First-principles data

Crystal & Symmetry & Case & Method & Result \\
\hline
monoclinic SnGe$_{11}$ & #6 & neutral O interstitial (O$_{\mathrm{i}}$), 24-atom cell & HSE06 & density of electronic states g(E) within roughly 0.4 eV on either side of the Fermi level 0.015 states/eV per atom \\
hexagonal Ta$_{3}$Se$_{4}$(0001) surface & #176 & 8.5 Å film & PBEsol & work function 4.25 eV \\
Pd3Ag & Pm-3m & (311) surface, 10.6 Å film & PBEsol & density of electronic states g(E) within roughly 0.2 eV on either side of the Fermi level 1.175 states/eV per atom \\
Sc4Sb3AsO12 & R3m & - & HSE12s & calculated E$_{g}$ 4.89 eV \\